DFT results

r²SCAN predicts that ordered Sn-for-Ru substitution (1 per 16 Ru sites) in Ru in P63/mmc (Ru15Sn (P-6m2), uncharged cell) has an average lattice parameter a referred to the host unit cell of 2.726 Å and an average lattice constant ⟨c⟩ in terms of the host cell of 4.313 Å. r2SCAN+rVV10//rev-vdW-DF2 gives the SiH2Cl2* → SiH2Cl* + Cl* reaction on Ni-precovered (22.9 Ni/nm²), Ni-terminated δ-Ni2Si(100) with axes b < a < c (supercell area of 1.05 nm²) (remark: the same calculation in rev-vdW-DF2 missed its lab check on clean surfaces' barriers; may include the slab's own magnetism; an adsorbed state may be short-lived; it may split as it lands; the path may rise further; only an estimate, as no saddle converged; further bonds break past the saddle) an activation energy from the adsorbed reactant of 0.04 eV. r2SCAN with HSE06 band edges predicts that a Fe_Li center in ferroelectric LiNbO3 in R3c (growth conditions chosen to minimise the dopant's formation energy, chemical potentials of 0 eV (Fe) and -2.33 eV (Li) referenced to the elements) (remark: a lower state may be missing; not checked against measurements) has an energy of formation for net charge +5 with the electron chemical potential at the VBM of -10.49 eV. PBEsol ΔSCF on r2SCAN+rVV10 geometries predicts that a C atom (bonded to O and 2 C, and to O of the surface) of intact adsorbed acetone on bare monoclinic HfO2(-111) (coverage 0.76 per nm²) (remark: not checked against measurements; a bond of the surface opens) has a core-level C 1s binding-energy shift (relative to C bonded to O and 2 C in gaseous acetone) of -0.96 eV. GGA-PBEsol gives a Zn_i center in quartz-type GeO2 (in the lowest-energy configuration along its migration path) (remark: a rival form or path lies close; not checked against measurements) a minimum principal component of the elastic dipole tensor, charge state +2, Fermi level at the valence band maximum (positive for expansion) of 0.6 eV, a second-largest principal value of the elastic dipole tensor Pij at q = +2 with the Fermi level at the valence band edge (positive sign for expansion) of 2.7 eV and a P1 in the +2 charge state for EF = Ev (elastic dipole principal values ordered P1 ≥ P2 ≥ P3, positive for dilatation of the crystal) of 3.3 eV. optB88-vdW//rev-vdW-DF2 predicts that the reaction CH2CH* → C2H2* + H* on Al/Rh-terminated RhAl(110) precovered with 15.8 Al per nm² (1.01 nm² cell) (remark: the same calculation in rev-vdW-DF2 missed its lab check on clean surfaces' barriers; the surface itself rearranges) has an activation energy from the adsorbed reactant of 0.96 eV and an ETS − E(separately adsorbed products) of 0.79 eV. r2SCAN+rVV10 gives the reaction Sr-O + HF → Sr-F + H-O of one molecule with one Sr-O bond in amorphous SrTiO3 (at one 2.66 Å bond picked as typical, with the attacked Sr bonded to 6 O, and the leaving O to 1 Ti and 3 Sr at angles of 96°, 98° and 107° to the bond) (remark: this method missed its lab check on reaction energies; a learned potential made the glass; other bonds change too; the search is unsure in glasses with a metal; the molecule falls apart with no barrier) a ΔG of reaction at 25 °C, 1 bar per gas of -0.58 eV, a ΔG of reaction at 400 °C, 1 bar per gas of 0.00 eV and a ΔG of reaction at 900 °C, 1 bar per gas of 0.75 eV. TASK gives H interstitial near the Si2N2O–Si(001) interface (1.3 Å into the Si from interface 2, bonded to 2 Si at charge +1, bonded to 1 Si at charge -1) (remark: one site in one model; shallow levels aren't counted) a stable charge state at the Si VBM of 1 e and a thermodynamically stable charge state for EF at the Si CBM of -1 e.